First-principles data

Task: estimate the N12 result for Cu3 Ir1 Ni3 in I4mm (remark: doubtful: it includes the strain energy of another functional's geometry).
Answer: formation energy per atom 0.09 eV per atom

Q: What does GGA-PBEsol give for LuCu2Si in Cmcm (+1% biaxial strain in the (100) plane)?
A: The density of states N(E) averaged over approximately E_F ± 0.2 eV is 0.397 states/eV per atom, the strain energy is 1.330 meV per atom and the average in-plane stress (tensile positive) is 1.774 GPa.

Q: What does DFT-LDA give for Pt1 S6 V1 Zr1 in P3m1?
A: The total magnetic moment per atom is 0.12 Bohr magnetons per atom.

Task: estimate the DFT-LDA result for Al1 As2 Ga2 P1 in Imm2 (-2% (010) biaxial strain).
Answer: calculated electronic band gap 0.93 eV

Q: What does PET-MAD-S 1.6 (machine-learned potential) give for HfNb3N4 in C2/m?
A: The shear modulus (VRH average) is 187.2 GPa, the polycrystalline Young's modulus (Hill) is 457.4 GPa, the Poisson's ratio (Hill) is 0.222, the polycrystalline longitudinal sound velocity is 7.411 km s⁻¹, the polycrystalline transverse sound velocity is 4.431 km s⁻¹ and the elastic Debye temperature θ_D is 653.0 K.

Task: estimate the HSE06 hybrid DFT result for Al1 Co2 Ga1 Ta8 in P422 (-2% (001) biaxial strain).
Answer: calculated electronic band gap 0.00 eV

Task: estimate the HSE06 hybrid DFT result for Ni3 Ta4 in P6/mmm (remark: without LO-TO splitting).
Answer: ω_max(Γ) 330 cm^-1

Q: What does HSE06 hybrid DFT give for Ir1 Ni1 Sr1 in Imma (uniaxially strained by -0.8% along [100])?
A: The calculated electronic band gap is 0.00 eV.

Task: estimate the BEEF-vdW result for Pb7 S1 Se4 Te2 in R-3m (remark: doubtful).
Answer: effective mass of electrons 0.14 m₀

Q: What does PET-OMAD-S (machine-learned potential) give for Ag1 Zn8 in I4/mmm?
A: The shear modulus (VRH average) is 6.58 GPa, the polycrystalline Young's modulus (Hill) is 19.35 GPa, the elastic stiffness constant C11 is 112.4 GPa, the elastic stiffness constant C12 is 108.2 GPa, the elastic stiffness constant C13 is 96.55 GPa and the elastic stiffness constant C33 is 127.2 GPa.

Q: What does EAM (force field) give for Ag4 Al1 Cu3 in I4/mmm?
A: The lowest zone-centre optic mode frequency (negative when imaginary) is 85.51 cm^-1.

Task: estimate the GGA-PBEsol result for Cu1 Ga1 Pd1 Pt1 in P4mm.
Answer: mean atomic volume 13.7 Å3/atom

Q: What does optB88-vdW give for Au1 Ga1 Ge4 Sb4 in P2 (3 GPa)?
A: The density of states N(E) averaged over approximately E_F ± 0.2 eV is 0.470 states/eV per atom.

Q: What does DFT-LDA give for Fe in Fm-3m?
A: The density of states N(E) averaged over approximately E_F ± 0.2 eV is 1.522 states/eV per atom, the average v_F is 3.957 10⁵ m/s and the maximum local spin moment is 0.052 Bohr magnetons.
Measurements on Fe (fcc, Fm-3m) find an ordered moment of 0.7 μB (for Fe, metastable fcc phase).

Task: estimate the GGA-PBEsol result for P1 Si1 Ti1 in P4/nmm.
Answer: mean atomic volume 14.4 Å3/atom

Task: estimate the PET-MAD-S 1.6 (machine-learned potential) result for In3 Te2 in R-3m.
Answer: elastic stiffness constant C44 19.42 GPa, Poisson's ratio (Hill) 0.273, polycrystalline longitudinal sound velocity 2.856 km s⁻¹, polycrystalline transverse sound velocity 1.596 km s⁻¹ and elastic Debye temperature θ_D 168.9 K